{"formula": "zinc blende GaSb", "sg": "#216", "xc": "LAK", "volume per atom [Å3/atom]": 30.7}
{"formula": "YGaN2", "sg": "#115", "case": "-2% biaxial strain in the (001) plane", "xc": "DFT (LDA)", "me* [m_e]": 0.23}